Simulation summary

Compound, Symmetry, Functional, Average DOS within approximately ±0.2 eV of the Fermi level [states/eV per atom]
Sc3RuCu2, P4/mmm, vdW-DF2, 0.722